Calculated properties

Calculations on Ag2Al2Te3Se [C2] with hybrid DFT (HSE06) yield a theoretical band gap of 2.1 eV.
With DFT (r2SCAN), we obtain for CuPF6 [R-3] a theoretical band gap of 1.6 eV.
With hybrid DFT (HSE06), we obtain for RaSe3S4 [P3] a theoretical band gap of 2.2 eV.
With DFT (r2SCAN), we obtain for Pt3CsO6 [Cmcm] a theoretical band gap of 0.5 eV.
Calculations on 3R-AlCuO2 with r2SCAN+U yield a theoretical band gap of 2.6 eV.
Calculations on Ni2SiP [Pbcm] with DFT (r2SCAN) yield a theoretical band gap of 0.0 eV.
Calculations on Ti2YLaS6 [P2_1/m] with hybrid DFT (HSE06) yield a theoretical band gap of 1.8 eV.
Calculations on Y2SiPoO4 [Pbcm] with hybrid DFT (HSE06) yield a theoretical band gap of 2.4 eV.
With hybrid DFT (HSE06), we obtain for W2Cu3K3S7 [P2_1] a theoretical band gap of 0.7 eV.
With hybrid DFT (HSE06), we obtain for Mg3Zn12AlOF31 [Cm] a theoretical band gap of 4.9 eV.
With HSEsol, we obtain for Pb31TeSe32 [C2/m] a theoretical band gap of 0.3 eV.
With hybrid DFT (HSE06), we obtain for BeZnTe2 [I-42d] a theoretical band gap of 2.8 eV.
With r2SCANh, we obtain for PdZn15Te15 [Pmn2_1] a theoretical band gap of 1.7 eV.
Calculations on Ga4Ni6Mg9O21 [Cm] with hybrid DFT (HSE06) yield a theoretical band gap of 3.9 eV.
Calculations on TcCuO4 [P3_121] with hybrid DFT (HSE06) yield a theoretical band gap of 2.0 eV.
Calculations on Al2RbCsTe4 [C2/c] with hybrid DFT (HSE06) yield a theoretical band gap of 2.8 eV.